| crystal | symmetry | case | functional | result |
|---|---|---|---|---|
| ordered WSe₀.₇₅Te₁.₂₅ | No. 8 | - | r2SCAN+rVV10 | average volume per atom 24.1 Å3/atom |
| PbAg2SnS4 | I222 | on the lattice of CaAg2SnS4 | r²SCAN | calculated electronic band gap 0.87 eV |